{"formula": "AlGa₂N₂As", "sg": "P3m1", "xc": "PBEsol", "ΔE_f [eV atom⁻¹]": -0.4}